crystal  symmetry  theory  elastic constant C44 [GPa]
RuCoSi4  P4/mmm  PET-OMat-S (machine-learned potential)  72.79